First-principles data

| formula | space group | case | functional | remark | result |
|---|---|---|---|---|---|
| OsAl | Pm-3m | Ag on Os's site, rich limits set by the pure elements or spontaneous vacancies, ignoring other compounds | RPBE on r²SCAN geometries | not checked against measurements | solution energy of Ag under Os-rich conditions, relative to bulk Ag 0.56 eV; solution energy of Ag under Al-rich conditions, relative to bulk Ag -0.17 eV |
| dissociation step AlH₂(N(CH₃)₂)(ad) → AlH₂(ad) + N(CH₃)₂(ad) on the Al-terminated Ni₂Al₃(101̄1) slab | - | - | harmonic transition-state theory on rev-vdW-DF2 | this method missed its lab check on barriers; only an estimate, as no saddle converged | log10(k_1/s⁻¹), forward step, T = 200 °C 5.7; log10(k_1/s⁻¹), forward step, T = 300 °C 7.0; log10(k_1/s⁻¹), forward step, T = 400 °C 7.9; log₁₀(k_−1/s⁻¹), reverse step, per site with θ = 1 for each reacting adsorbate, T = 300 °C 7.4; log10 γ at 300 °C, γ = reaction probability per gas-surface collision 0.0 |
| OSG network (SiCOH) of composition Si₂₂C₂₂O₃₃H₆₆ with as many CH3 groups as silicon atoms | - | reaction Si-CH3 + CH3OH → Si-OCH3 + CH4 of one molecule with one Si-CH3 bond, at one 1.84 Å bond picked for a low transition state, with the attacked Si bonded to 3 O and 1 C, and the leaving C to 3 H and 1 Si at angles of 111°, 111° and 112° to the bond | transition-state theory on r²SCAN+rVV10 | not checked against measurements; the glass is a bond-switching model; may be several orders of magnitude too high; no tunnelling or back reaction | lg k at 25 °C (rate constant k in s⁻¹, reactant molecule already beside the bond) -20.7; lg r at 25 °C (reaction frequency r per bond in s⁻¹, gas uptake equilibrated at 1 bar) -20.7 |
| reaction Mo(CH2CHCH2)Cp(CO)2* → Mo(CH2CCH2)Cp(CO)2* + H* on Mo(321) | - | - | r²SCAN+rVV10//rev-vdW-DF2 | the same calculation in rev-vdW-DF2 missed its lab check; an adsorbate's ring lies on the surface, and has nearly left its metal; the barrier may be too low, as DFT didn't follow the whole path; the barrier may be far too high, as the path may not begin at the reactant's lowest pose | intrinsic activation energy of the surface step, from the adsorbed reactant 0.80 eV |
| GaN(0001) with an Cl to top-Ga ratio of 3:4 | - | one impact of a neutral 15 eV Ar atom, incident along the normal, aimed at a point 0.1 Å from the highest atom, which is Cl, on a line that passes 0.13 Å from Cl 2.1 Å above the top and 0.40 Å from Ga at the top, slab at 0 K | DFT-r2SCAN | not checked against measurements; one trajectory, not a mean; too near zero to tell its sign | E(relaxed slab) + E(departed species at rest) − E(initial slab) − E(free projectile) 0.01 eV |
| gaseous CuH(acac) | - | name: (acetylacetonato)hydridocopper | binary-encounter-Bethe (BEB) theory on G0W0 levels//ωB97X-D3(BJ) | not checked against measurements | peak total electron-impact ionisation cross-section 18.4 Å²; position of the maximum in the electron ionisation cross-section 90 eV |
| AlN(101̄0) surface with one NH₂ bonded to each topmost Al atom and one H to each topmost N atom | - | reaction N-H* + Si2Cl6 → N-Si(SiCl3)Cl2* + HCl (first ligand exchange; SiCl3 = trichlorosilyl), 0.93 nm² cell | r²SCAN+rVV10 | - | change in outward dipole moment per cell from the pre-reaction to the post-reaction surface (any gaseous product removed) -0.41 e Å |
| a-GaZnO (Ga:Zn = 5:1) | - | O atom (bonded to 3 Ga and 1 Zn; 2.83 Å from the defect) at an O vacancy with one H 2.1 Å away (charge -1; as H on metal; the missing O was bonded to 3 Ga; the metals nearest to the vacant site are Ga at 1.5 Å, Ga at 1.7 Å, Ga at 2.5 Å, Ga at 3.5 Å and Zn at 3.5 Å) | DFT-r2SCAN | such values missed their lab check; a learned potential made the glass; metals trap two of the electrons | ¹⁷O quadrupole coupling C_Q (eQV_zz/h) 3.40 MHz; quadrupole asymmetry parameter η 0.89 |